DFT results

compound	space group	system	theory	remark	result
Mg$_2$Rh$_3$Sb	P$\bar{3}$m1, no. 164	-	r²SCAN	-	theoretical energy band gap 0.00 eV
CoNi7Ge8	P-1	(-111) surface	RPBE	on (−111), next to Co, Ge and Ni	RPBE activation energy for N$_2$ dissociation from the gas phase 3.14 eV; ΔE‡(N$_2$* dissociation, RPBE) 3.43 eV; N$_2$ dissociation TS energy (RPBE) 3.141 eV; dissociative chemisorption energy of N$_2$ with fragments on neighbouring sites at the RPBE level 3.00 eV
V$_2$RuPt	I4/mmm, no. 139	-	r²SCAN	-	formation enthalpy -0.43 eV/atom
Pb$_2$(PO$_4$)I	P2$_1$/c, no. 14	-	HSE	-	theoretical minimum direct energy gap 3.83 eV; theoretical energy gap including spin-orbit interaction 3.21 eV
Cd$_3$ZnS$_4$	Pmn2$_1$, no. 31	In substituting for Cd	a hydrogen-like model (on r²SCAN's band mass)	a hydrogen-like estimate	depth of the defect donor level below the conduction band edge (DD-RSH-CAM functional) 0.03 eV; DD-RSH-CAM energy separation between the deepest defect level and the nearer of the VBM and CBM 0.03 eV
Ti$_5$Al$_2$	C2/m, no. 12	(20$\bar{3}$) face	r²SCAN	-	work function φ 3.88 eV
Ba$_2$HfO$_4$	I4/mmm, no. 139	-	G0W0 with the Bethe-Salpeter equation (from r²SCAN)	-	G0W0-BSE energy of the first direct exciton 5.17 eV; theoretical electron–hole binding energy counted in the optical gap E$_{opt}$ 0.36 eV
MgZrN$_2$	R$\bar{3}$m, no. 166	-	HSE06 with spin-orbit coupling where it matters, over all directions	-	electron band mass 0.37 m_e